Calculated properties

According to r2SCAN, the neutral V_Sr defect in triclinic SrGeO₃ (strontium metagermanate) (P-1) (2i site at (0.42, 0.84, 0.99), Sr-rich conditions) has an unrelaxed defect formation energy of 11.68 eV and a ΔM_net of 2 Bohr magnetons.

According to r2SCAN, the neutral v_Pd defect in D022 VPd₃ (2b site (0, 0, 0.5), under Pd-rich conditions) has an unrelaxed defect formation energy of 1.63 eV and a ΔM_net of 0.2 Bohr magnetons.

At the r2SCAN+rVV10 level, the neutral V_Te defect in tetragonal Ga₂SiTe (I-42d) (tellurium-rich environment) shows an unrelaxed defect formation energy of 3.72 eV and a ΔM_net of 0.0 Bohr magnetons.

At the r2SCAN+rVV10 level, the neutral V_P defect in fibrous red phosphorus (P) (2i site at (0.04, 0.95, 0.42), P-rich conditions) shows an unrelaxed defect formation energy of 2.79 eV and a ΔM_net of 1 Bohr magnetons.

According to r2SCAN, the neutral V_Mg defect in half-Heusler MgNiSb (magnesium-rich environment) has an unrelaxed defect formation energy of 2.10 eV and a ΔM_net of 0.0 Bohr magnetons.

According to r2SCAN, the neutral V_Gd defect in monoclinic Gd₂Si₂O₇ (gadolinium disilicate) (P2₁/c) (lattice site 4e, (x, y, z) = (0.03, 0.11, 0.36), at the Gd-rich chemical potential) has an unrelaxed defect formation energy of 16.23 eV and a ΔM_net of 6 Bohr magnetons.

At the r2SCAN level, the neutral V_Nb defect in lacunar spinel GaNb₄S₈ (niobium-rich environment) shows an unrelaxed defect formation energy of 3.73 eV.

At the r2SCAN level, the neutral V_Pt defect in half-Heusler ScPtSb (F-43m) (platinum-rich environment) shows an unrelaxed defect formation energy of 2.65 eV and a ΔM_net of 0.0 Bohr magnetons.

At the r2SCAN level, the neutral V_In defect in monoclinic ordered In₁.₇₅Ga₀.₂₅O₃ (C2/c) (lattice site 4e, (x, y, z) = (0, 0.22, 0.25), at the In-rich chemical potential) shows an unrelaxed defect formation energy of 10.23 eV and a ΔM_net of 1 Bohr magnetons.

According to r2SCAN, the neutral V_La defect in monoclinic La₅B₂N₆ (C2/m) (4i site at (0.31, 0, 0.18), La-rich conditions) has an unrelaxed defect formation energy of 7.83 eV.

According to r2SCAN+rVV10, the neutral V_Te defect in orthorhombic Ba₂MnTe₃ (Pnma) (Wyckoff 4c, x = 0.19, y = 0.25, z = 0.78, tellurium-rich) has an unrelaxed defect formation energy of 4.14 eV and a ΔM_net of 0.0 Bohr magnetons.

At the r2SCAN level, a neutral O vacancy in Zn2Sc2O5 (R3m) (site 3a at 0 0 0.48, O-rich) shows an unrelaxed defect formation energy of 5.22 eV and a ΔM_net of 0.0 Bohr magnetons.

At the r2SCAN+rVV10 level, the neutral V_Te defect in NiAs-type scandium monotelluride (tellurium-rich environment) shows an unrelaxed defect formation energy of 4.52 eV.

According to r2SCAN+rVV10, the neutral V_Ga defect in chalcopyrite In₀.₅Ga₀.₅As (gallium-rich environment) has an unrelaxed defect formation energy of 4.09 eV.

According to r2SCAN, the neutral V_Ba defect in triclinic Ba₂B₁₀O₁₇ (P-1) (2i site at (0.23, 0.48, 0.21), Ba-rich conditions) has an unrelaxed defect formation energy of 12.21 eV and a ΔM_net of 2 Bohr magnetons.

According to r2SCAN, a neutral As vacancy in InGa7As8 (F-43m) (site 16e at 0.13 0.13 0.13, As-rich) has an unrelaxed defect formation energy of 3.62 eV and a ΔM_net of 0.9 Bohr magnetons.

At the r2SCAN level, the neutral V_Si defect in C40 chromium disilicide (silicon-rich environment) shows an unrelaxed defect formation energy of 2.58 eV.

According to r2SCAN, the neutral V_Hf defect in tetragonal Hf₄CuP (P4/mcc) (hafnium-rich environment) has an unrelaxed defect formation energy of 3.58 eV and a ΔM_net of 0.0 Bohr magnetons.

At the r2SCAN level, the neutral V_Fe defect in tetragonal BaFe₂As₂ (Ba-122) (I4/mmm) (iron-rich environment) shows an unrelaxed defect formation energy of 0.84 eV and a ΔM_net of 3 Bohr magnetons.

At the r2SCAN+rVV10 level, the neutral V_Se defect in 2H-molybdenum(IV) selenide (selenium-rich environment) shows an unrelaxed defect formation energy of 3.22 eV and a ΔM_net of 0.0 Bohr magnetons.

According to r2SCAN, a neutral Te vacancy in ZrSnTe (P4/nmm) (Te-rich) has an unrelaxed defect formation energy of 3.48 eV and a ΔM_net of 0.0 Bohr magnetons.

At the r2SCAN level, a neutral Zn vacancy in CdZnSi2As4 (I-4) (Zn-rich) shows an unrelaxed defect formation energy of 2.90 eV and a ΔM_net of 0.0 Bohr magnetons.

According to r2SCAN+rVV10, the neutral V_Mo defect in hexagonal molybdenum(IV) telluride (molybdenum-rich environment) has an unrelaxed defect formation energy of 4.16 eV and a ΔM_net of 4 Bohr magnetons.

According to r2SCAN, the neutral V_Mo defect in cubic GaMo₄S₈ (molybdenum-rich environment) has an unrelaxed defect formation energy of 3.41 eV and a ΔM_net of 0.0 Bohr magnetons.

At the r2SCAN level, the neutral V_In defect in hexagonal BiInO₂ (P6₃/mmc) (indium-rich environment) shows an unrelaxed defect formation energy of 5.60 eV.

According to r2SCAN, a neutral C vacancy in TiMoC2 (R3m) (site 3a at 0 0 0.42, C-rich) has an unrelaxed defect formation energy of 2.29 eV and a ΔM_net of 0.0 Bohr magnetons.

According to r2SCAN+rVV10, the neutral V_Cs defect in orthorhombic CsEuSiS₄ (P2₁2₁2₁) (cesium-rich environment) has an unrelaxed defect formation energy of 4.72 eV and a ΔM_net of -1 Bohr magnetons.

According to r2SCAN, the neutral v_Na defect in rhombohedral Na₃VO₃S (R3c) (sodium-rich environment) has an unrelaxed defect formation energy of 4.64 eV and a ΔM_net of 1 Bohr magnetons.

According to r2SCAN, the neutral V_Ru defect in tetragonal La₂RuAgN (P4/mmm) (ruthenium-rich environment) has an unrelaxed defect formation energy of 2.25 eV and a ΔM_net of 0.0 Bohr magnetons.

According to r2SCAN, the neutral V_Hf defect in orthorhombic Hf₂CuSi₄ (Cmcm) (Wyckoff 4c, x = 0, y = 0.05, z = 0.25, hafnium-rich) has an unrelaxed defect formation energy of 4.24 eV and a ΔM_net of 0.0 Bohr magnetons.

At the r2SCAN level, the neutral V_B defect in AlB2-type magnesium diboride (P6/mmm) (boron-rich environment) shows an unrelaxed defect formation energy of 2.62 eV.

At the r2SCAN+rVV10 level, the neutral V_In defect in cubic ordered InSb₀.₂₅As₀.₇₅ (P-43m) (indium-rich environment) shows an unrelaxed defect formation energy of 3.95 eV.